Calculated properties

m-hafnium dioxide, pair made of N replacing O and Li at an interstitial site ($\mathrm{N_{O}}$–$\mathrm{Li_{i}}$), charge -1, spin 1/2, on the O site with 4 Hf at a mean 2.20 Å, about C1 symmetry, nucleus: O with 4 Hf at 2.10 to 2.27 Å, 2.22 Å from the atom with the most spin | HSE06 (remark: this charge is never the stable one; the sign means little, as η is near 1) | C$_{Q}$(¹⁷O) -0.41 MHz | electric field gradient asymmetry parameter 0.90
theta-aluminium oxide in C2/m, pair made of N replacing O and an Al vacancy ($\mathrm{N_{O}}$–$\mathrm{V_{Al}}$), charge +1, spin 1/2, on the Al site with 4 O at a mean 1.77 Å and the O site with 3 Al at a mean 1.83 Å, about C1 symmetry, nucleus: O with 1 N at 1.20 Å and 2 Al at 2.00 to 2.07 Å, 1.2 Å from the atom with the most spin | HSE06 (remark: the sign means little, as η is near 1) | C$_{Q}$(¹⁷O) -5.61 MHz | electric field gradient asymmetry parameter 0.98
monoclinic ZrO2 in P21/c, F on O's site next to Nb on Zr's site, charge 0, spin 1, on the O site with 3 Zr at a mean 2.09 Å, about C1 symmetry, nucleus: O with 3 Zr at 2.14 to 2.27 Å and 1 Nb at 2.28 Å, 2.28 Å from the atom with the most spin | r²SCAN on HSE06 geometries | C$_{Q}$(¹⁷O) -0.50 MHz | atomic spin population (Voronoi partitioning) 0.044 electrons